Calculated properties

According to HSE06+D3(BJ), a near-interface Mo vacancy in the amorphous SiO2/monolayer MoS2 stack (z = 3.1 Å into the ML MoS2 from interface 2, site with 6 S nearest neighbours) (remark: one site in one model; the carrier is trapped on other atoms nearby; this method missed its lab check) has an isotropic Mo-95 hyperfine coupling of the atom with the most spin (charge state -1) of 51.6 MHz.